First-principles data

Formula; Space group; Case; Method; Remark; Result; expt.
ordered Sc3Se0.5S1.5; P21/m; -; DFT (r2SCAN); -; "shear modulus G 46 GPa; Young's modulus 117 GPa"; -
LiTa5Ru6; Immm; (100) surface; DFT (r2SCAN); -; work function Φ 4.63 eV; -
Ca4MgCu; F-43m; (311) surface; DFT (r2SCAN); -; E_surf 0.63 J/m²; -
B2 PdBe; Pm-3m; -; DFT (r2SCAN); -; "D_calc 8.62 g/cm³; cohesive energy per atom 4.53 eV atom⁻¹; DOS at the Fermi level 0.465 per eV per atom"; density = 8.54 g/cm³ (X-ray density)
Hg8Cd15WSe16S8; P1; -; r²SCAN+rVV10; -; net spin moment 0.00 μB per atom; -
ClLa15Ni20O10P20; I4; nonmagnetic calculation; DFT (r2SCAN); -; volume per atom 16.5 Å3/atom; -
BFe6Si2; P-62m; -; DFT (PBEsol); -; "D_calc 7.16 g/cm³; formation energy ΔEcp relative to the most competing phases 39 meV/atom; DOS at the Fermi level 0.61 per eV per atom"; -
(0001) 211 MAX phase AlCZr2 surface; -; sites: 2; RPA, on RPBE's structures; -; RPA adsorption energy of CO -2.49 eV; -
Cl5Cs3Mn; I4/mcm; -; r²SCAN+U+rVV10; the magnetic order is undecided; net spin moment 0.00 μB per atom; -
Dy6WO12; R-3; -; DFT (r2SCAN); -; "elongation of the Wulff shape 1; flatness of the equilibrium crystal habit 1.14; Wulff area fraction of the main facet family 65 %; weighted surface energy of the Wulff shape 1.02 J/m²; ΔEf (5 nm particle) -3.537 eV atom⁻¹; Wadell sphericity of the Wulff polyhedron 0.853"; -
NaO12SSi2TaTi; Cc; -; DFT (r2SCAN); -; B0 97 GPa; -
CeGe2NiPt; P21/m; -; DFT (r2SCAN); -; "elongation of the Wulff shape 1.02; flatness of the equilibrium crystal habit 1; weighted surface energy of the Wulff shape 1.164 J/m²; ΔEf (5 nm particle) -0.674 eV atom⁻¹; Wadell sphericity of the Wulff polyhedron 0.94"; -
MgTc2Zr3; Fd-3m; -; DFT (r2SCAN); -; "weighted surface energy of the Wulff shape 1.71 J/m²; flatness of the equilibrium crystal habit 1; elongation of the Wulff shape 1; Wadell sphericity of the Wulff polyhedron 0.97; ΔEf (5 nm particle) 0.168 eV atom⁻¹"; -
Mg4CdSe5; R3m; -; r²SCAN+rVV10; -; B0 51 GPa; -
(110) inverse perovskite Dy3InN surface; -; -; DFT (r2SCAN); -; E_surf 1.50 J/m²; -
Mg16P32Sn15Zr; I-4; -; r²SCANh; -; theoretical band gap 2.15 eV; -